Computed values

| Formula | Symmetry | Case | Method | Remark | Lower limit of the stable charge states [e] |
|---|---|---|---|---|---|
| cubic ordered Mg0.75Cd0.25Te | P-43m, No. 215 | As dopant on a Cd site (As_Cd), chemically ordered alloy | hybrid DFT (HSE06) | a further charge may be stable | -1 |